Calculated properties

compound, symmetry, functional, result
NdAu₃Al₇, #167, DFT-r2SCAN, unscreened plasma energy of free electrons 3.62 eV; least unscreened plasma energy over polarisations 2.34 eV; lowest plasmon 15.25 eV; sunlight absorbed by an opaque piece 42 %; daylight through a 10 nm film 15 %; width of hyperbolic range 0.00 eV
Hf₄PdC₂, #63, DFT-r2SCAN, reflectance (450 nm) 39 %; reflectance (550 nm) 43 %; reflectance (633 nm) 49 %; reflectance (650 nm) 51 %
YIr₃P, #107, DFT-r2SCAN, energy of formation -0.88 eV per atom
RbKGeSe₂S, #12, r²SCAN+rVV10, electron density of states mass 0.93 m_e; effective density of conduction states at 300 K 2.3e+19 per cm³; distance to the next conduction band 0.90 eV; hole mass 1.7 m_e; hole density of states mass 2.9 m_e; effective density of valence states at 300 K 1.3e+20 per cm³
CaAu₂Sn₃, #12, DFT-r2SCAN, bulk modulus 60 GPa
RbIn₂Sn₂Br₇, #44, r²SCAN+rVV10 shifted to the HSE06 gap, refractive index at 589 nm (along a) 3.03; refractive index at 589 nm (along b) 2.79; refractive index at 589 nm (along c) 2.92
SrRuF₆, #166, DFT-r2SCAN, energy of formation -2.87 eV per atom
Fe₄OF₇, #36, DFT-HSE06, computed least direct gap 2.22 eV